A calcium–vacancy defect pair (CaAl–VN) in AlN (charge -1, spin 1/2, about C1 symmetry, nucleus: Ca with 4 N at 2.20 to 2.95 Å, part of the defect, 2.94 Å from the atom with the most spin) was studied in PBEsol on HSE06 geometries (remark: the isotropic part lacks core polarization), where its isotropic ⁴³Ca hyperfine coupling a equals -2.04 MHz and its anisotropic ⁴³Ca hyperfine constant b (A∥ = a + 2b) equals -3.08 MHz.

Within DD-PBE0 on HSE06 geometries, C on O's site next to Ca on Al's site in alpha-Al2O3 (space group R-3c) (charge 0, spin 1/2, about C1 symmetry, nucleus: Ca with 5 O at 2.10 to 2.48 Å and 1 C at 2.31 Å, part of the defect, 2.31 Å from the atom with the most spin) (remark: this charge is never the stable one; the isotropic part lacks core polarization) is found to have an isotropic ⁴³Ca hyperfine coupling a of 3.10 MHz and an anisotropic ⁴³Ca hyperfine constant b (A∥ = a + 2b) of -0.88 MHz.